When CoPt2Fe2Mn (P4/mmm, #123) is calculated with r²SCAN, the density is 12.65 g/cm³, the average nearest-neighbor distance is 2.568 Å, the unit-cell parameter a is 2.831 Å, the c is 10.08 Å and the mean bond length between the Co site and its 12 nearest neighbours is 2.586 Å.
When PtSrH4 (Immm, #71) (+3.38% shear, axes [001] and [100]) is calculated with HSE06, the calculated E_g (direct) is 2.939 eV, the harmonic mean of the directional hole effective masses is 0.577 mₑ, the ΔE vs. the undeformed cell is 0.528 meV/atom and the shearing stress (τ) is 0.404 GPa.